GGA-PBEsol run on tetragonal Co₅Al₄ (space group No. 139), cell parameters taken from Fe₄Co₅ finished: DOS near EF (about ±0.2 eV) = 1.022 states/eV per atom, stiffness matrix element C11 = 5.31 GPa, stiffness matrix element C12 = 405.2 GPa, stiffness matrix element C13 = 178.7 GPa, stiffness matrix element C33 = 275.1 GPa, stiffness matrix element C44 = 174.2 GPa
GGA-PBEsol run on TiW2NiSi4 (space group Pm), -1.2% uniaxial strain along [010] finished: DOS near EF (about ±0.2 eV) = 0.656 states/eV per atom, strain energy = 0.389 meV per atom, uniaxial tensile stress (negative in compression) = -0.984 GPa
DFT-LDA run on tetragonal Pd₂Ti (space group No. 139), external pressure of 10 GPa finished: DOS near EF (about ±0.2 eV) = 0.677 states/eV per atom, average electron speed at the Fermi level = 3.349 10⁵ m/s
vdW-DF run on Sr4AgCu3 (space group Pmm2), +0.5% uniaxial strain along [100] finished: DOS near EF (about ±0.2 eV) = 0.546 states/eV per atom
HSE06 hybrid DFT run on hexagonal tantalum nitride (space group No. 194), external pressure of 1.5 GPa finished: DOS near EF (about ±0.2 eV) = 0.169 states/eV per atom, average electron speed at the Fermi level = 6.642 10⁵ m/s
OFR2 run on tetragonal IrCo₅ (space group No. 123) finished: DOS near EF (about ±0.2 eV) = 1.266 states/eV per atom, electron spin polarization in an energy window around EF = -41.42 %, largest local spin magnetic moment μ_spin = 1.753 μB
r2SCAN+rVV10+SOC run on tetragonal CuAgBaSb₂ (space group No. 129) finished: DOS near EF (about ±0.2 eV) = 0.356 states/eV per atom
HSE06 hybrid DFT run on Sc6MgZnO2 (space group Fm-3m), -0.8% biaxial strain in the (110) plane finished: DOS near EF (about ±0.2 eV) = 0.405 states/eV per atom, strain energy = 1.577 meV per atom, ⟨σ∥⟩ (tension positive) = -1.890 GPa
rev-vdW-DF2 run on hexagonal tantalum arsenide (space group No. 194) finished: DOS near EF (about ±0.2 eV) = 0.558 states/eV per atom, average electron speed at the Fermi level = 4.700 10⁵ m/s
SCAN run on cubic cadmium oxide (space group No. 225), -1.5% [001] uniaxial strain finished: DOS near EF (about ±0.2 eV) = 0.068 states/eV per atom, strain energy = 1.787 meV per atom, uniaxial tensile stress (negative in compression) = -2.674 GPa
DFT-LDA run on tetragonal Al₂Zr₂Sc₄SiC (space group No. 139) finished: DOS near EF (about ±0.2 eV) = 0.484 states/eV per atom
vdW-DF-cx run on monoclinic W₂Ca₂N₅ (space group No. 12), strained +3% in shear between [010] and [001] finished: DOS near EF (about ±0.2 eV) = 0.183 states/eV per atom
GGA-PBEsol run on rhombohedral Hf₅C₄N (space group No. 166) finished: DOS near EF (about ±0.2 eV) = 0.156 states/eV per atom
r2SCAN meta-GGA run on α-CTa₂, external pressure of 5 GPa finished: DOS near EF (about ±0.2 eV) = 0.221 states/eV per atom, average electron speed at the Fermi level = 5.031 10⁵ m/s
HSE06 hybrid DFT run on Sn2TiTe2Se4 (space group C2/m), -1% biaxial strain in the (001) plane finished: DOS near EF (about ±0.2 eV) = 0.140 states/eV per atom
vdW-DF-cx run on trigonal ScLi₃As₂ (space group No. 164) finished: DOS near EF (about ±0.2 eV) = 0.058 states/eV per atom
r2SCAN meta-GGA run on rhombohedral Cr₂Ti₂HfN₅ (space group No. 160), biaxial ε∥ = -2.4%, (10-10) plane finished: DOS near EF (about ±0.2 eV) = 0.276 states/eV per atom, electron spin polarization in an energy window around EF = -25.76 %, largest local spin magnetic moment μ_spin = 2.334 μB, strain energy = 20.41 meV per atom, ⟨σ∥⟩ (tension positive) = -14.50 GPa
GGA-PBEsol run on MgTaPt2 (space group Fm-3m) finished: DOS near EF (about ±0.2 eV) = 0.710 states/eV per atom, average electron speed at the Fermi level = 4.859 10⁵ m/s
DFT-LDA run on monoclinic CuCaO₂ (space group No. 11), external pressure of 4 GPa finished: DOS near EF (about ±0.2 eV) = 0.253 states/eV per atom
HISS run on Co3Zn4 (space group R-3m), on the lattice of Ir3Zn4 (remark: doubtful: a control may not isolate what it is meant to, or may not be quite as described) finished: DOS near EF (about ±0.2 eV) = 0.256 states/eV per atom, electron spin polarization in an energy window around EF = -21.54 %, largest local spin magnetic moment μ_spin = 1.967 μB
TM run on tetragonal ordered Hf₀.₅Zr₀.₅CoAuZn (space group No. 115) finished: DOS near EF (about ±0.2 eV) = 0.450 states/eV per atom, electron spin polarization in an energy window around EF = 8.75 %, largest local spin magnetic moment μ_spin = 1.488 μB
OFR2 run on rhombohedral ReKBr₆ (space group No. 148), biaxial ε∥ = -3%, (0001) plane finished: DOS near EF (about ±0.2 eV) = 0.604 states/eV per atom, electron spin polarization in an energy window around EF = 100 %, largest local spin magnetic moment μ_spin = 1.644 μB
r2SCAN meta-GGA run on tetragonal AlW₄Ta₅ (space group No. 123) finished: DOS near EF (about ±0.2 eV) = 0.487 states/eV per atom, G_VRH = 82.90 GPa, isotropic Young's modulus in the Voigt–Reuss–Hill (VRH) scheme = 222.4 GPa, stiffness matrix element C11 = 348.6 GPa, stiffness matrix element C12 = 188.9 GPa, stiffness matrix element C13 = 163.8 GPa
HSE06 hybrid DFT run on hexagonal AuSi (space group No. 194) finished: DOS near EF (about ±0.2 eV) = 0.306 states/eV per atom, average electron speed at the Fermi level = 10.56 10⁵ m/s, G_VRH = 19.56 GPa, isotropic Young's modulus in the Voigt–Reuss–Hill (VRH) scheme = 55.49 GPa, stiffness matrix element C11 = 141.9 GPa, stiffness matrix element C12 = 111.8 GPa